otherwise clean InP(111)A-2×2, reaction Cl* + H* → HCl(g) (recombinative desorption) at two bonded surface atoms (In-Cl and P-H), 1.80 nm² cell by transition-state theory on RPBE//r2SCAN+rVV10 (remark: r2SCAN+rVV10 missed its lab check on barriers) → base-10 logarithm of the barrier-crossing rate constant in s⁻¹ at 400 °C 4.8, base-10 logarithm of the barrier-crossing rate constant in s⁻¹ at 550 °C 6.3, base-10 logarithm of the barrier-crossing rate constant in s⁻¹ at 700 °C 7.4
(0001) face of wurtzite-structure ZnO after hydroxylation, carrying 5.6 OH bridges per nm², surface Zn atom (bonded to 4 O; 1.3 Å below the adsorbate-free surface's top heavy atom; one of 2 alike) beside intact adsorbed CO2, adsorption density 0.92 nm⁻² by r2SCAN+rVV10 (remark: the slab has an unscreened polarization field; a bond of the surface opens) → minimum Zn–O bond length 1.97 Å, length of the longest zinc–oxygen bond 2.02 Å
the reactant complex of the gas-phase protolysis Sn(NH2)Cl + NH3 → Sn(NH2)2 + HCl, singlet by PW6B95-D3(BJ)//ωB97X-D3(BJ) (remark: not checked against measurements) → relative enthalpy at 298 K (vs. separated reactants) -57.3 kJ mol⁻¹
wurtzite GaN with Be on 16.7% of the cation sites and Ge on 16.7% of the cation sites, stress-free, one quasi-random Ga32Be8Ge8N48 cell, uniform polarization reversal through the layered hexagonal structure by DFT (LDA) (remark: not checked against measurements) → polarization switching barrier 462.0 meV per formula unit, energy offset of the reversed-polarization state from the starting state, without dopant migration 2.0 meV per formula unit, Ps = ΔP/2 along the c axis 142.5 μC/cm2
encounter complex for gas-phase conversion of InH2Cl and BH3 into InH3 and BH2Cl by ligand exchange, spin singlet by PW6B95-D3(BJ)//ωB97X-D3(BJ) (remark: not checked against measurements) → relative enthalpy at 298 K (vs. separated reactants) -120.5 kJ mol⁻¹
amorphous 1:4:1 indium-gallium-zinc oxide, O atom (bonded to 1 In, 2 Ga and 1 Zn; 3.12 Å from the defect) at interstitial H (charge -1; as H on metal; nearest metals In at 1.8 Å, Ga at 2.2 Å, Ga at 2.5 Å, Ga at 2.7 Å and In at 2.8 Å) by HSE06 on r2SCAN geometries (remark: such values missed their lab check; a learned potential made the glass; usually not the lowest form at this charge; includes a lasting rearrangement of the glass) → oxygen-17 quadrupolar coupling C_Q 2.99 MHz
elementary step CH3N(C)CH2CNC* + * → CH3N(C)CHCNC* + H* on Co(0001) by harmonic transition-state theory on r2SCAN+rVV10//rev-vdW-DF2 (remark: the same calculation in rev-vdW-DF2 missed its lab check on barriers; its magnetic state may differ from rev-vdW-DF2's) → log₁₀ of the forward rate constant kf (s⁻¹) at 200 °C 4.4, log₁₀ of the forward rate constant kf (s⁻¹) at 300 °C 5.8, log₁₀ of the forward rate constant kf (s⁻¹) at 400 °C 6.8, log10(k_rev/s⁻¹) at 300 °C, per site at unit coverages 1.5
wurtzite-structure Al0.75Sc0.25N containing 2.08 at.% magnesium and 2.08 at.% silicon relative to total cations, zero pressure, single Al34Sc12SiMgN48 SQS realization, uniform (no nucleation or domain walls) switching through the layered hexagonal structure by r2SCAN+rVV10 → average volume per cation in the transition-state structure 21.41 Å^3, (c/a)_TS 1.294, calculated electronic band gap (at the transition state) 2.37 eV
a rearranged form of amorphous SiO2 with free OH, after adsorbing 5.5 HCl per nm², 1.45 nm² cell by r2SCAN+rVV10 (remark: a rebuilt layer, which a real surface needn't reach; from a provisional projection; one patch of a glass that a learned potential made) → ICOHP_avg,before of retained O–Si back bonds for surface O that ends up bonded to 1 added H -8.93 eV, mean ICOHP per intact O–Si back bond in the modified surface, surface O carrying 1 added H -8.87 eV
dissociation of adsorbed Ni(CO)4 into adsorbed Ni(CO)3 and CO on the Ni/Si-terminated NiSi(111) surface already bearing 6.9 CO per nm², supercell area of 1.16 nm² by harmonic transition-state theory on rev-vdW-DF2 (remark: this method missed its lab check on clean surfaces' barriers; the surface itself rearranges; the layer rearranges into a higher form than its reference, and a lower one may exist; may be too fast, as any rise to the separated fragments isn't counted) → log₁₀ of the forward rate constant kf (s⁻¹) at 200 °C 6.6, log₁₀ of the forward rate constant kf (s⁻¹) at 300 °C 7.1, log₁₀ of the forward rate constant kf (s⁻¹) at 400 °C 7.5, log10 γ (reaction probability per gas-phase collision with the surface, no blocking by the layer, 300 °C) -5.9
amorphous oxide of In and Zn in the atomic ratio 5:1, O atom (bonded to 2 In and 2 Zn; 2.85 Å from the defect) at interstitial H (charge -1; as H on metal; nearest metals In at 1.9 Å, In at 1.9 Å, In at 3.2 Å, In at 3.2 Å and In at 3.5 Å) by DFT-r2SCAN (remark: such values missed their lab check; a learned potential made the glass; usually not the lowest form at this charge; includes a lasting rearrangement of the glass) → oxygen-17 quadrupolar coupling C_Q 1.77 MHz, asymmetry parameter η of the electric field gradient tensor 0.67
H/Si0.5Ge0.5(100)-(2×1) at a coverage of one H on each dimer atom, etch step (*Ge)(*Si)(*SiH)GeH + HF(g) → (*Si)(*SiH)GeHF + *GeH (HF breaking the Ge-Ge back bond), reacting Ge with initial Ge–H 1.54 Å, Ge–Si 2.40 and 2.46 Å and Ge–Ge 2.44 Å, 2.44 Å bond cleaved, 1.22 nm² supercell by RPBE//r2SCAN+rVV10 (remark: not checked against measurements; one random arrangement of the alloy) → ΔE_ads prior to reaction (< 0 when bound) 0.02 eV, ΔE (separated reactants → product) 0.79 eV
ZrSiO4 (space group I41/amd), Ba on Si's site by DFT-r2SCAN → local magnetic moment on the Ba atom in charge state +1, within its PAW sphere 0.06 μB
HfZrO4 (space group P21), interstitial K, an ordered alloy by DD-RSH-CAM (remark: a lower state may be missing; the carriers may be the host's own; a further charge may be stable; this method missed its lab check) → highest thermodynamically stable charge state 1 e, lower end of the stable charge-state range 0.00 e
initially clean Al(110) surface with F at a coverage of 8.9 × 10¹⁴ cm⁻², recoil ejection of AlF from the surface, kick along the outward normal to the group AlF as a whole, which has 4 Al-F and 1 Al-Al bonds to the surface and whose Al lies 1.43 Å below the highest atom, 0.90 nm² cell at 0 K, one trajectory after a recoil of 11.63 eV by r2SCAN molecular dynamics → potential energy change at 83.23 fs 6.56 eV, potential energy change at 106.87 fs 6.95 eV, potential energy change at 136.94 fs 6.84 eV, potential energy change at 190.98 fs 7.91 eV, potential energy change at 262.85 fs 8.12 eV
nickel monoaluminide (NiAl) (space group Pm-3m), Sb diffusion via vacancies, substituting for Al, as a complex with a vacant Al site by optB86b-vdW on r2SCAN geometries (remark: the same calculation in r2SCAN missed its lab check; an upper bound) → extrinsic diffusion activation energy (fixed vacancy concentration) 1.43 eV
polar orthorhombic Hf0.5Zr0.5O2 (space group 29) with cation-site Gd at 12.5% and compensating O vacancies on 3.12% of the O sublattice, coherent with the (001) plane of the polar phase at -2% biaxial strain, in its own most stable orientation, one SQS supercell (Hf14Zr14Gd4O62) by DFT (LDA) (remark: not checked against measurements) → relative energy (polar Pca2_1 film = 0) -24.0 meV per formula unit
the aqueous cleavage of the In-O bond of In(OH)2(H2O)-OSi(OH)3 (a cluster model of a silicate of In) by HF with H3O⁺, 3 further explicit waters, etchant at 1 mol/L, its parts already together, a path on which the metal first binds the new group by B3LYP-D4/C-PCM (remark: this method missed its lab check; the metal has fewer neighbors than in many solids, so may react far more easily than its film; the metal may hold too few waters; ωB97M-V's barriers on metals are below measured ones; forms with a further bridge, which can be much lower, were left out) → rise in G at 25 °C evaluated between the same two points as the ωB97M-V barrier 49.6 kJ mol⁻¹
tantalum disilicide (TaSi2) (space group P6222), Pd diffusion via vacancies, substituting for Si, as a complex with a vacant Si site by DFT-r2SCAN (remark: not checked against measurements; activation energies built on it missed their lab check) → diffusion barrier along [001] 0.82 eV, upper limit on the migration energy for diffusion in all three dimensions 1.19 eV, maximum saddle-point energy of the dopant-moving jumps, with the lowest dopant–vacancy pair as zero 0.65 eV
Si vacancy with added 4 H near the interface of pseudomorphic Si0.5Ge0.5 on Si(001), located in Si, interface 1 at a distance of 3.4 Å by DFT-HSE06 (remark: one site in one model) → integrated spin density in charge state 0 0.00 μB
IGZO (InGaZnO4), recoiling O atom, layered Ga/Zn-ordered phase, axes b < a < c, first shell 2 Ga and 2 Zn, N = 182, 0 K, initial velocity along [0.08 1 0.03], 40° from the nearest neighbour bond, O atom 3.2 Å along the track at 0.6 Å impact parameter, one trajectory, recoil energy 17.2 eV by r2SCAN molecular dynamics (remark: may be off, as a trajectory didn't conserve energy well) → kinetic energy of the primary knock-on atom at 28.32 fs 2.13 eV, kinetic energy of the primary knock-on atom at 42.61 fs 0.78 eV, kinetic energy of the primary knock-on atom at 64.23 fs 0.33 eV, kinetic energy of the primary knock-on atom at 93.38 fs 0.43 eV, kinetic energy of the primary knock-on atom at 141.9 fs 0.13 eV, kinetic energy of the primary knock-on atom at 207.67 fs 0.07 eV
amorphous In-Ga oxide (In:Ga = 1:2), O atom (bonded to 2 In and 1 Ga; 2.62 Å from the defect) at an O vacancy holding one H (charge +1; as H on metal; the missing O was bonded to 1 In and 2 Ga; nearest metals Ga at 1.9 Å, In at 2.3 Å, Ga at 2.5 Å, Ga at 2.8 Å and Ga at 3.5 Å) by DFT-r2SCAN (remark: such values missed their lab check; a learned potential made the glass) → oxygen-17 quadrupolar coupling C_Q 4.63 MHz, asymmetry parameter η of the electric field gradient tensor 0.37
rutile TiO2 (space group P42/mnm), Mn on Ti's site, charge +1, spin 2, about C1 symmetry, nucleus: Ti with 6 O at 1.81 to 2.19 Å, 3.82 Å from the atom with the most spin, mean of 2 alike by DD-PBE0 on HSE06 geometries (remark: a lower, rearranged state exists) → site spin magnetisation (Voronoi-cell integration) -0.014 electrons
Zn diffusion along the Σ5 (210)[001] symmetric tilt grain boundary in fcc Ir by DFT-r2SCAN (remark: this method missed its lab check) → Em of the substitutional Zn–Ir vacancy pair along [001] 1.53 eV, Em of the substitutional Zn–Ir vacancy pair along [1-20] 1.85 eV, migration activation energy Em of interstitial(cy) Zn parallel to [001] 1.56 eV, migration activation energy Em of interstitial(cy) Zn parallel to [1-20] 2.26 eV
first transition state in the aqueous cleavage of the Ti-O bond of Ti(OSiH3)2(OH)-OSiH3 (a cluster model of a silicate of Ti) by HF2⁻, 3 further explicit waters, etchant at 1 mol/L, a path on which the metal first binds the new group; at this point: Ti-F forms and H transfer by B3LYP-D4/C-PCM → Ti–O_LG distance (LG: leaving group) 1.851 Å, modulus of the imaginary frequency ωi 188 1/cm, length of the forming Ti–F bond 2.542 Å, forming bond–leaving group bond angle 84 °
wet-etch step in which aqueous HF2⁻ breaks the Ga-N bond of the GaN cluster model GaCl2(H2O)-NHGa(OH)2(H2O), 3 additional explicit H₂O, etchant at 1 mol L⁻¹, path starting with binding of the new group at the metal center by PBE0-D3(BJ)/SMD//B3LYP-D4 (remark: this method missed its lab check; the change with temperature is unreliable; the metal has fewer neighbors than in many solids, so may react far more easily than its film; the metal may hold too few waters; ωB97M-V's barriers on metals are below measured ones; forms with a further bridge, which can be much lower, were left out) → per-bond log10 TST rate (rate in s⁻¹) for 1 M etchant at T = 80 °C 5.3
IrO2 (space group P42/mnm), rutile-type structure, in shear on (001) along [010], other stresses relaxed by DFT-r2SCAN (remark: run without spin, though a magnetic state lies lower at the highest stress) → volume strain εV under 1.4% applied shear strain 0.0 %, volume strain εV under 3.5% applied shear strain 0.0 %, volume strain εV under 7% applied shear strain -0.2 %, volume strain εV under 10.5% applied shear strain -0.4 %, volume strain εV under 14% applied shear strain -0.8 %, volume strain εV under 17.5% applied shear strain -1.5 %
C (space group Fd-3m), interstitial B, net spin 1 μB at charge 0 and 0 μB at charge -1 by DFT-r2SCAN (remark: the same atoms are lower as another defect; may be a broken-symmetry spin state; it has rearranged away from the named sites; this method missed its lab check) → (0/−) CTL above the VBM 2.49 eV, (0/−) CTL below the CBM 1.87 eV
rock-salt lead selenide (space group Fm-3m), P interstitial by DD-RSH-CAM (remark: a lower state may be missing; spin-orbit coupling matters here, and is left out; this method missed its lab check) → (0/−) CTL above the VBM 0.18 eV, (0/−) CTL below the CBM 0.35 eV
gaseous TeMe(NHtBu), name: (tert-butylamido)(methyl)tellurium by G0W0@ωB97X-D3(BJ)//ωB97X-D3(BJ) (remark: not checked against measurements) → ionisation energy of occupied level 2, counted from the highest, degenerate levels grouped 8.7 eV, ionisation energy of occupied level 3, counted from the highest, degenerate levels grouped 11.1 eV, ionisation energy of occupied level 4, counted from the highest, degenerate levels grouped 11.3 eV, ionisation energy of occupied level 5, counted from the highest, degenerate levels grouped 12.1 eV, ionisation energy of occupied level 6, counted from the highest, degenerate levels grouped 12.4 eV, ionisation energy of occupied level 7, counted from the highest, degenerate levels grouped 13.1 eV
CH3 adsorbed on Si-terminated tetragonal WSi2(112) precovered with 14.5 Si per nm², 1.24 nm² cell by optB88-vdW//rev-vdW-DF2 (remark: the same calculation in rev-vdW-DF2 missed its lab check on clean surfaces; the surface itself rearranges; an adsorbed state may be short-lived; the search may have missed a lower arrangement of the layer) → adsorption energy (negative values indicate binding) -3.38 eV, ΔE_ads relative to the clean surface (positive = weaker adsorption) -0.51 eV
V_O near the interface of orthorhombic HfO2 with its (100) face on amorphous SiO2, 5.8 Å into the orthorhombic HfO2 from interface 1, total charge +1, reaction: H in the O vacancy → the vacancy + H on a nearby anion by DFT-r2SCAN (remark: one path at one site in one model; not checked against measurements) → Ea (forward) 2.95 eV